Ga$_2$Al$_2$BAs$_5$ in R3m | HSE06 hybrid DFT | formation energy from the elements: -0.33 eV atom⁻¹
YPd in Cmcm | HSE06 hybrid DFT (remark: doubtful: it includes the strain energy of another functional's geometry) | formation energy from the elements: -1.07 eV atom⁻¹ [measured: YPd (phase not stated): formation enthalpy -190 kJ/mol (298 K, high temperature calorimetry)]
CuAl$_3$P$_2$S$_2$ in P$\bar{4}$m2 | SCAN+rVV10 | formation energy from the elements: -0.86 eV atom⁻¹
Mg$_3$Hg$_3$S$_2$Te$_4$ in P3m1 | r2SCAN meta-GGA | formation energy from the elements: -0.67 eV atom⁻¹
HfZr$_4$N$_5$ in I4/mmm | r2SCAN meta-GGA | formation energy from the elements: -1.99 eV atom⁻¹
TaCo$_6$Ag$_5$ in Cmmm | r2SCAN meta-GGA | formation energy from the elements: 0.36 eV atom⁻¹
Y$_2$Ni$_4$In$_3$ in P$\bar{3}$m1 | HSE06 hybrid DFT (remark: doubtful: it includes the strain energy of another functional's geometry) | formation energy from the elements: -0.40 eV atom⁻¹
CsAsO$_2$ in P3$_1$21 | DFT (PBEsol) | formation energy from the elements: -1.46 eV atom⁻¹
YMnTiSn$_2$ in I$\bar{4}$m2 | r2SCAN meta-GGA (remark: doubtful) | formation energy from the elements: -0.42 eV atom⁻¹
FeSbO$_4$ in I4$_1$md | HSE06 hybrid DFT | formation energy from the elements: -1.56 eV atom⁻¹
CrTiNbN$_3$ in I4mm | r2SCAN meta-GGA (remark: not the ground state; doubtful) | formation energy from the elements: -1.26 eV atom⁻¹
Nb2CSTe in P3m1 | r2SCAN+D3(BJ) | formation energy from the elements: -0.88 eV atom⁻¹